DFT results

| crystal | symmetry | case | method | result |
|---|---|---|---|---|
| Ca2Co3O8 | C2/m, No. 12 | - | DFT-r2SCAN | cell length a 10.92 angstrom; unit cell dimension b 5.722 angstrom; lattice constant c 4.894 angstrom; density 4.429 g/cm^3; ⟨dNN⟩ 1.912 angstrom; angle β between the conventional lattice vectors a and c 109.3 ° |
| Al2PAs | Pca21 | - | DFT-r2SCAN | cell length a 6.840 angstrom; unit cell dimension b 6.845 angstrom; lattice constant c 6.839 angstrom |
| CuGa2AsS2 | I-4m2, No. 119 | indium-on-gallium substitution (In_Ga), 1 out of 10 | DFT-PBEsol | cell length a 3.855 angstrom; lattice constant c 16.19 angstrom; mean distance between the dopant and its 4 nearest neighbours 2.534 angstrom; per-atom volume change ΔV/V0 1.637 % |
| V3Cr2 | I4/mmm | Cu substituting for Cr, 1 in 10 | DFT-r2SCAN | cell length a 2.909 angstrom; lattice constant c 14.64 angstrom; mean distance between the dopant and its 8 nearest neighbours 2.567 angstrom; per-atom volume change ΔV/V0 0.139 % |
| MgAgCuIn | F-43m, No. 216 | - | DFT-r2SCAN | cell length a 6.510 angstrom; density 7.475 g/cm^3; ⟨dNN⟩ 2.819 angstrom; shortest interatomic contact 2.819 angstrom |
| Sn3Ge5C2 | Imm2 | P substituting for Ge (next to 2 Ge and 2 Sn), 1 in 25 | DFT-r2SCAN | cell length a 3.847 angstrom; unit cell dimension b 3.916 angstrom; lattice constant c 28.04 angstrom; mean distance between the dopant and its 4 nearest neighbours 2.463 angstrom; per-atom volume change ΔV/V0 -0.299 % |
| Y2PdCuAl4 | Amm2, No. 38 | - | DFT-r2SCAN | cell length a 6.824 angstrom; unit cell dimension b 4.245 angstrom; lattice constant c 10.23 angstrom |
| Nb2CSb | R-3m, No. 166 | - | DFT-r2SCAN | cell length a 3.349 angstrom; lattice constant c 20.03 angstrom; density 8.182 g/cm^3; ⟨dNN⟩ 2.402 angstrom; shortest interatomic contact 2.209 angstrom |
| Sc2AlN | P63/mmc, No. 194 | indium-on-aluminum substitution (In_Al), 1 out of 8 | DFT-r2SCAN | cell length a 3.213 angstrom; lattice constant c 14.53 angstrom; mean distance between the dopant and its 12 nearest neighbours 3.140 angstrom; per-atom volume change ΔV/V0 0.776 % |
| Hf2Si | I4/mcm, No. 140 | aluminum-on-silicon substitution (Al_Si), 1 out of 8 | DFT-r2SCAN | cell length a 6.586 angstrom; lattice constant c 5.183 angstrom; mean distance between the dopant and its 10 nearest neighbours 2.783 angstrom; per-atom volume change ΔV/V0 1.114 % |
| Pt2Si3 | P63/mmc, No. 194 | gallium-on-silicon substitution (Ga_Si) (6-fold site), 1 out of 24 | DFT-r2SCAN | cell length a 3.910 angstrom; lattice constant c 12.04 angstrom; mean distance between the dopant and its 6 nearest neighbours 2.680 angstrom; per-atom volume change ΔV/V0 0.297 % |
| monoclinic ZrMo2O8 | C2/c, No. 15 | vanadium-on-molybdenum substitution, 1 out of 8 | DFT-r2SCAN | cell length a 11.42 angstrom; unit cell dimension b 7.924 angstrom; lattice constant c 7.511 angstrom; mean distance between the dopant and its 5 nearest neighbours 1.826 angstrom; per-atom volume change ΔV/V0 -0.016 % |